First-principles data

With DFT-PBEsol, we obtain for ordered Si0.5Ge0.25Sn0.25 (#25) a density of states within about 0.4 eV of the Fermi energy of 0.136 states/eV per atom. With DFT-PBEsol, we obtain for Ta substituting for Sb in famatinite Cu3SbS4 (I-42m) (1 in 4) a density of states within about 0.4 eV of the Fermi energy of 0.298 states/eV per atom. With DFT (LDA), we obtain for Ag3Al5 (#156) a density of states within about 0.4 eV of the Fermi energy of 0.364 states/eV per atom. Calculations on Bi_{Pt}⁰ in BiPtSb (#198) (24-atom host supercell) with DFT (LDA) yield a density of states within about 0.4 eV of the Fermi energy of 0.388 states/eV per atom. Calculations on C_{N} in Ca8N4P (#216) (with 6.25% carbon) with HISS (remark: doubtful: the average over energy may be far from the value at the Fermi level itself, and can even change the other way) yield a density of states within about 0.4 eV of the Fermi energy of 0.201 states/eV per atom. Calculations on Ni_{Rh}⁰ in Nb6NiRh (#200) (32-atom host supercell) with DFT-r2SCAN yield a density of states within about 0.4 eV of the Fermi energy of 0.958 states/eV per atom. Calculations on a neutral Zr vacancy (site 3 of 3) in Zr3Nb4N7 (Cm) (42-atom cell) with DFT-r2SCAN yield a density of states within about 0.4 eV of the Fermi energy of 0.245 states/eV per atom. Calculations on V_{Sr}⁰ in Ir3RhSr2 (#166) (24-atom host supercell) with DFT-r2SCAN yield a density of states within about 0.4 eV of the Fermi energy of 1.007 states/eV per atom. With N12, we obtain for Al2Pd5Y (#69) (remark: doubtful) a density of states within about 0.4 eV of the Fermi energy of 0.279 states/eV per atom. With AM05, we obtain for TiTaCo2Al4 (Pmm2) a density of states within about 0.4 eV of the Fermi energy of 0.545 states/eV per atom. With DFT-PBEsol, we obtain for Al2In (#164) a density of states within about 0.4 eV of the Fermi energy of 0.423 states/eV per atom. With DFT-PBEsol, we obtain for B2Rh2Sr (#70) a density of states within about 0.4 eV of the Fermi energy of 0.239 states/eV per atom.